First-principles data

DFT (r2SCAN) predicts that a Br_O center in cubic BaMoO3 (1 in 24) (remark: doubtful: the cell's symmetry or starting geometry may have kept it from a lower structure) has an average distance from the impurity site to the 2 nearest atoms of 2.367 Å and a ΔV/V (per-atom volumes) of 4.423 %.
DFT (r2SCAN) gives substitutional Re on the Sn site in Sn$_{6}$SiO$_{8}$ (space group F$\bar{4}$3m, no. 216) (Re doping level: 16.7%) an average distance from the impurity site to the 2 nearest atoms of 1.861 Å and a ΔV/V (per-atom volumes) of -9.209 %.
DFT (r2SCAN) predicts that a Ga_Hg center (site 1 of 3) in chromium mercury oxide (CrHg5O6) (space group C2/c) (1 in 10) has an average distance from the impurity site to the 2 nearest atoms of 1.937 Å and a ΔV/V (per-atom volumes) of -2.222 %.
DFT (r2SCAN) gives a Te_At center in At6Fr2LiY (space group I4/mmm) (1 in 18) an average distance from the impurity site to the 2 nearest atoms of 2.923 Å and a ΔV/V (per-atom volumes) of -0.642 %.
DFT (r2SCAN) predicts that a S_O center in Ba2O6SbSc (space group Fm-3m) (1 in 24) has an average distance from the impurity site to the 2 nearest atoms of 2.321 Å and a ΔV/V (per-atom volumes) of 3.362 %.
DFT (r2SCAN) gives a S_O center in barium tantalum oxide (Ba3Ta4O12) (space group Im-3m) (8.33% S) an average distance from the impurity site to the 2 nearest atoms of 2.367 Å and a ΔV/V (per-atom volumes) of 5.265 %.
DFT (PBEsol) gives an O_Cl center in double perovskite Cl6Cs2NaYb (1 in 24) (remark: doubtful) an average distance from the impurity site to the 2 nearest atoms of 2.187 Å.
DFT (r2SCAN) gives As substituting for O (site 5 of 5) in BaIrO3 (space group C2/c) (1 in 18) an average distance from the impurity site to the 2 nearest atoms of 2.353 Å and a ΔV/V (per-atom volumes) of 3.952 %.
hybrid DFT (HSE06) gives a Si_O center (site 1 of 4) in barium zinc oxide (Ba2ZnO3) (space group C2/c) (1 in 12) an average distance from the impurity site to the 2 nearest atoms of 2.057 Å and a ΔV/V (per-atom volumes) of 10.39 %.
DFT (r2SCAN) predicts that Ga substituting for B in LiCa4B3N6 (space group Im-3m) (1 in 6) has an average distance from the impurity site to the 2 nearest atoms of 1.697 Å and a ΔV/V (per-atom volumes) of 4.375 %.
r2SCAN+D3(BJ) gives an I_S center (site 1 of 4) in AsS2Te (space group P1) (25% I) an average distance from the impurity site to the 2 nearest atoms of 3.015 Å and a ΔV/V (per-atom volumes) of -0.507 %.
DFT (r2SCAN) predicts that a F_O center (site 1 of 4) in strontium tin oxide (SrSnO3) (space group C2221) (1 in 24) has an average distance from the impurity site to the 2 nearest atoms of 2.251 Å and a ΔV/V (per-atom volumes) of 3.390 %.
hybrid DFT (HSE06) gives F substituting for O (site 3 of 7) in GeSi4O10 (space group Cm) (1 in 20) an average distance from the impurity site to the 2 nearest atoms of 1.783 Å and a ΔV/V (per-atom volumes) of -1.220 %.
hybrid DFT (HSE06) predicts that a F_O center (site 2 of 2) in Na2O6TeTi (space group R3) (1 in 18) (remark: doubtful: the result may have an error that comes from the set-up or the analysis) has an average distance from the impurity site to the 2 nearest atoms of 2.129 Å.
DFT (r2SCAN) predicts that a S_O center in barium scandium zirconium oxide (Ba2ScZrO6) (space group Fm-3m) (1 in 18) has an average distance from the impurity site to the 2 nearest atoms of 2.428 Å and a ΔV/V (per-atom volumes) of 3.760 %.
DFT (r2SCAN) predicts that Br substituting for S (6-fold site) in CsAgS3 (space group C2/c) (1 in 24) has an average distance from the impurity site to the 2 nearest atoms of 2.515 Å and a ΔV/V (per-atom volumes) of 2.899 %.